DFT results

r2SCAN+rVV10 gives the etch step (*Ge)2(*GeH)Ge(OH) + HCl(g) → (*Ge)(*GeH)GeCl(OH) + *GeH (HCl breaking the Ge-Ge back bond) on (100) face of germanium in the 2×1 reconstruction, with each dimer passivated by one OH and one H and OH confined to one side of the row (at the Ge (initially O 1.80 Å, Ge 2.44/2.45/2.52 Å) where the 2.45 Å bond breaks, 1.28 nm² cell area) (remark: the saddle covers only a later part of the step) a Ge-Cl distance at the transition state (a bond that the reaction forms) of 2.20 Å, a Ge-H distance at the transition state (a bond that the reaction forms) of 1.77 Å, a chlorine–hydrogen separation in the transition state for the bond that breaks of 2.58 Å, a TS bond distance of the Ge–Ge bond cleaved in the reaction of 3.39 Å and a lower bound for the imaginary wavenumber at the transition state of 1259 cm⁻¹.